{"formula": "amorphous In-Ga-Zn-O (In:Ga:Zn = 1:3:2)", "case": "Ga atom (neighbours O at 1.83, 1.85, 1.85 and 1.88 Å; nearest metal Ga at 2.81 Å; 2.61 Å from the defect) at interstitial H (charge 0; as H on metal; nearest metals Zn at 1.8 Å, Ga at 2.4 Å, Ga at 2.6 Å, Ga at 3.1 Å and Ga at 3.3 Å)", "xc": "r²SCAN", "remark": "a learned potential made the glass; this method's Ga and In couplings were 30 to 70% too small in two measured radicals; the isotropic part lacks core polarization; this form is never the stable one in HSE06", "isotropic hyperfine coupling a_iso of gallium-69 [MHz]": -24.0, "⁶⁹Ga principal hyperfine coupling (smallest in magnitude) [MHz]": -23.1, "intermediate-magnitude ⁶⁹Ga A-tensor principal component [MHz]": -23.9, "⁶⁹Ga hyperfine tensor eigenvalue of greatest magnitude [MHz]": -24.9}
{"formula": "4H-SiC", "sg": "P63mc", "case": "vacancy of C next to a vacancy of Si, on the quasi-cubic site of C and the quasi-cubic site of Si, net spin 1 μB at charge -1 and 0 μB at charge -2, in a metastable form at charge -2", "xc": "r²SCAN", "remark": "this method missed its lab check", "trap level Et − Ev (−2/−1) [eV]": 1.99, "trap depth Ec − Et (−2/−1) [eV]": 0.62}
{"formula": "bare Ru(0001)", "case": "reaction Ru(tmm)(CO)3 → C7H5O3Ru* + H* (by C-H scission; Ru(tmm)(CO)3 = tricarbonyl(trimethylenemethane)ruthenium) at a full inhibitor layer of butanethiol (bound by BuSH → C4H9S* + ½ H2; 5.7 per nm²), 1.57 nm² cell, gas at 10 Pa", "xc": "transition-state theory on r²SCAN+rVV10", "remark": "not checked against measurements; from a constrained structure, not a true saddle; the inhibitors move aside, over an unknown barrier; with estimated vibrations", "log10 of the pre-exponential factor for the reaction from the adsorbed state in s⁻¹ at 250 °C": 12.5, "decadic logarithm of the rate coefficient in s⁻¹ for reaction out of the adsorbed state at 250 °C": -32.4}
{"formula": "thermal atomic layer deposition of CoSi2 from Co(CH2CHCH2)(CO)3 followed by SiH2I2 on the Si-terminated CoSi2(111) surface", "case": "doses: 10 Pa for 2 s then 100 Pa for 10 s, with 5 s purges", "xc": "a mean-field microkinetic model on rev-vdW-DF2 (worse than guessing on published processes)", "remark": "this model missed its lab check; growth from the precursor alone may be false; the model has no sink for the precursor's carbon, so any that stays limits growth; unlimited, CVD-like growth from an endless supply of gas, off the film's composition, with solid C favoured", "net Co gain per ALD cycle at a substrate temperature of 300 °C [atoms/nm²]": 1.3, "net Si gain per ALD cycle at a substrate temperature of 300 °C [atoms/nm²]": 0.16, "net Co gain per ALD cycle at a substrate temperature of 400 °C [atoms/nm²]": 9.1, "net Si gain per ALD cycle at a substrate temperature of 400 °C [atoms/nm²]": 1.5}
{"formula": "Mo", "sg": "Im-3m", "case": "Mo-site P impurity at the mixed dislocation (b = 1/2⟨111⟩, character angle 71°), 1/2⟨111⟩(110) slip system, dislocation line along ⟨111⟩, one defect every 8.1 Å along the dislocation", "xc": "RPBE on PBEsol geometries", "remark": "the same calculation in r2SCAN missed its lab check in other metals", "Eb to the dislocation, positive if attractive [eV]": 1.63}
{"formula": "gaseous SeOBr⁺", "case": "singlet, cation of: bromooxoselenium", "xc": "ωB97X-D3(BJ)", "zero-point vibrational energy (ZPVE) [eV]": 0.108}
{"formula": "clean 2×1-reconstructed Si(001) with two top layers of Ge", "case": "reaction AsH3(g) → AsH2* + H* (dissociative adsorption) at the two atoms of one dimer (bare Ge and bare Ge), surface cell area 2.36 nm²", "xc": "transition-state theory on RPBE//r²SCAN+rVV10", "remark": "r2SCAN+rVV10 missed its lab check on barriers", "log10(rate/s⁻¹) per free site from the gas at 1 Torr, 400 °C": -2.5, "log10(rate/s⁻¹) per free site from the gas at 1 Torr, 600 °C": -1.3, "log10(rate/s⁻¹) per free site from the gas at 1 Torr, 800 °C": -0.5, "log10(rate/s⁻¹) per free site from the gas at 1 Torr, 1000 °C": 0.0}
{"formula": "YSi", "sg": "Cmcm", "case": "C_i", "xc": "LAK + defect scattering theory", "remark": "not checked against measurements", "direction-averaged residual resistivity per atomic percent in the dilute limit [μΩ cm per at.%]": 46.7}